## ZrP₂O₇ in Pnnm, #58, substitutional Si impurity at the P site (Si_{P}), 1 out of 8
HSE06 results
calculated widest band gap in the vicinity of the Fermi level: 4.625 eV
calculated energy gap between occupied and unoccupied states: 1.482 eV
total magnetic moment per cell: 1 μ_B
maximum local spin moment: 0.391 μ_B

## Zn₂Hg₂MgTe₅ in I4̄m2, #119
r2SCAN results
formation energy: -0.5 eV per atom

## Ti₄N₃ in Cmmm, #65, neutral Ti monovacancy (V_{Ti}) (4-fold site), N-rich limit, 28-atom supercell
LDA results
remark: doubtful: it includes the strain energy of another functional's geometry
formation energy: 0.2 eV

## Al₄AuPt in P4/mmm, #123, neutral Al monovacancy (V_{Al}), calculated in a cell of 24 atoms
r2SCAN results
N(E) within ~0.4 eV of EF: 0.326 states/eV per atom